Simulation summary

formula, symmetry, case, method, remark, E_form [eV]
Si2CGe, R3m, "neutral C-on-Ge antisite, under +0.5% of biaxial strain in the (0001) plane (on the ordered crystal's own axes), 28-atom cell, from the pure elements", PBE, -, -0.85
Sn₂Ge₃Se₃Te₂, "Cm, monoclinic", "neutral Sn on the Ge site (site 1 of 3), supercell size: 30 atoms, reference: pure elements", vdW-DF-cx, doubtful: it includes the strain energy of another functional's geometry, -0.19
Ti₃Zr₂N₅, "R3̄m, rhombohedral", "neutral Zr on the Ti site (site 1 of 2), supercell size: 40 atoms, reference: pure elements", PET-MAD-S 1.6 (machine-learned potential), -, 0.21
ZrHf₇CN₇, "P1, triclinic", "neutral N monovacancy (site 5 of 7), supercell size: 32 atoms, reference: pure elements", PET-OMat-S (machine-learned potential), -, 3.41
AlZr₂, "I4/mcm, tetragonal", "neutral Al monovacancy, 24-atom supercell, Al-rich conditions", PBEsol, doubtful: it includes the strain energy of another functional's geometry, 2.39
AuCa₂N, "P2₁/m, monoclinic", "neutral Ca monovacancy (15-fold site), supercell size: 32 atoms, reference: pure elements", PBEsol, doubtful, 4.31
CdMgTe₂, "R3m, rhombohedral", "neutral Te on the Mg site, supercell size: 28 atoms, reference: pure elements", SevenNet-l3i5 (machine-learned potential), -, 2.65
Sn3C2Ge, I-4m2, "neutral C vacancy, 30-atom cell, from the pure elements", r²SCAN, doubtful: it includes the strain energy of another functional's geometry, -1.30
Ni₂Co₂Si₇Ge, "Fmm2, orthorhombic", "neutral Si monovacancy (site 3 of 5), supercell size: 24 atoms, reference: pure elements", r²SCAN, -, 2.18
HfWO4, P4/mmm, "neutral O vacancy, 24-atom cell, from the pure elements", PBE, -, 2.99
CsB₃C₅, "Amm2, orthorhombic", "neutral Cs self-interstitial, supercell size: 36 atoms, reference: pure elements", LDA, doubtful: it includes the strain energy of another functional's geometry, -1.39
BiSb₃Se₃Te₃, "P1, triclinic", "neutral Sb monovacancy (next to 4 Se and 2 Te), supercell size: 30 atoms, reference: pure elements", r2SCAN+D3(BJ), doubtful, 1.28
WB (tungsten monoboride), "C2/c, monoclinic", "neutral O interstitial, 32-atom supercell, W-rich conditions", r2SCAN+rVV10, doubtful: it includes the strain energy of another functional's geometry, 2.20
BiLiSe₂, "R3̄m, rhombohedral", "neutral Se on the Bi site, supercell size: 28 atoms, reference: pure elements", SevenNet-0 (machine-learned potential), -, 1.79
ZnMg₃O₄, "Pm3̄m, cubic", "neutral Zn on the Mg site, supercell size: 32 atoms, reference: pure elements", r²SCAN, doubtful: it includes the strain energy of another functional's geometry, 2.96
SrSiO3, Pm-3m, "neutral O interstitial, 40-atom cell, from the pure elements", r²SCAN, -, 3.25